First-principles data

Task: estimate the OFR2 result for hafnium incorporated on the calcium sublattice (HfCa) in orthorhombic Ca1 O4 Ti2 (space group Cmcm) (on 1 of 6 sublattice sites).
Answer: mean density of states in a window of roughly ±0.4 eV centred on EF 0.464 states/eV per atom

Task: estimate the SCAN result for tantalum incorporated on the hafnium sublattice (TaHf) (next to 4 C and 2 N) in tetragonal C1 Hf2 N2 Nb1 (space group I4mm) (on 1 of 10 sublattice sites).
Answer: mean density of states in a window of roughly ±0.4 eV centred on EF 0.294 states/eV per atom

Task: estimate the BLYP result for tellurium incorporated on the indium sublattice (TeIn) in rock-salt InP (on 1 of 27 sublattice sites) (remark: doubtful).
Answer: mean density of states in a window of roughly ±0.4 eV centred on EF 0.417 states/eV per atom

Q: What does HSE06+D3(BJ) give for orthorhombic Bi1 Hf4 Ni4 Sb3 (space group Fmm2) (remark: doubtful: the average over energy may be far from the value at the Fermi level itself, and can even change the other way)?
A: The mean density of states in a window of roughly ±0.4 eV centred on EF is 0.439 states/eV per atom.

Task: estimate the DFT (r2SCAN) result for a neutral titanium-site vacancy (VTi) (5-fold site) in orthorhombic Ge6 Ti5 Zr5 (space group Amm2) (simulation box of 32 atoms).
Answer: mean density of states in a window of roughly ±0.4 eV centred on EF 0.584 states/eV per atom

Task: estimate the hybrid DFT (HSE06) result for niobium incorporated on the tungsten sublattice (NbW) in hexagonal WC (space group P6̄m2) (on 1 of 18 sublattice sites).
Answer: mean density of states in a window of roughly ±0.4 eV centred on EF 0.147 states/eV per atom

Q: What does DFT (r2SCAN) give for zinc incorporated on the silicon sublattice (ZnSi) in orthorhombic Nb5 P1 Si2 (space group Fmmm) (on 1 of 8 sublattice sites)?
A: The mean density of states in a window of roughly ±0.4 eV centred on EF is 0.443 states/eV per atom.

Task: estimate the DFT (PBEsol) result for a neutral niobium antisite on the silicon site (NbSi) (10-fold site) in orthorhombic Nb1 Si6 Ti2 (space group C222) (simulation box of 36 atoms).
Answer: mean density of states in a window of roughly ±0.4 eV centred on EF 0.388 states/eV per atom

Q: What does DFT-LDA give for tetragonal In1 La4 Mg1 Pt4 (space group P4/m)?
A: The mean density of states in a window of roughly ±0.4 eV centred on EF is 0.658 states/eV per atom, the modulus of rigidity (Hill average) is 32.32 GPa, the Hill-averaged Young's modulus is 87.03 GPa, the highest phonon frequency at q = 0 for the cell used in the calculation is 193.8 cm⁻¹, the isotropic Poisson ratio (VRH) is 0.347 and the longitudinal acoustic velocity (polycrystalline average) is 3.619 km/s.

Task: estimate the DFT (PBEsol) result for Pb substituting for Mg in MgRh2 (space group Fd-3m) (25% Pb).
Answer: mean density of states in a window of roughly ±0.4 eV centred on EF 0.894 states/eV per atom

Task: estimate the DFT (PBEsol) result for monoclinic Co6 Cu2 Nb3 Ta1 (space group Cm).
Answer: mean density of states in a window of roughly ±0.4 eV centred on EF 1.284 states/eV per atom

Q: What does hybrid DFT (HSE06) give for Sr4AsP3F4 (space group Cm)?
A: The mean density of states in a window of roughly ±0.4 eV centred on EF is 0.137 states/eV per atom and the mixing enthalpy with respect to Cmcm SrAsF and Cmcm SrPF is 2.401 meV/atom.

Q: What does SOGGA give for orthorhombic Al1 C2 Ga1 Ta4 (space group Amm2)?
A: The mean density of states in a window of roughly ±0.4 eV centred on EF is 0.339 states/eV per atom.

Q: What does DFT (r2SCAN) give for a neutral magnesium antisite on the gallium site (MgGa) in tetragonal Ga2 Mg1 Pd5 (space group I4/mmm) (simulation box of 32 atoms)?
A: The mean density of states in a window of roughly ±0.4 eV centred on EF is 0.266 states/eV per atom.

Task: estimate the DFT (r2SCAN) result for orthorhombic Al3 Ge2 La1 Lu2 Ni1 (space group Amm2).
Answer: mean density of states in a window of roughly ±0.4 eV centred on EF 0.420 states/eV per atom and mixing enthalpy with respect to P6̄2m Lu₃NiAl₃Ge₂ and P6̄2m La₃NiAl₃Ge₂ 19.49 meV/atom

Q: What does DFT (PBEsol) give for Ti5C4O (space group R-3m)?
A: The mean density of states in a window of roughly ±0.4 eV centred on EF is 0.367 states/eV per atom.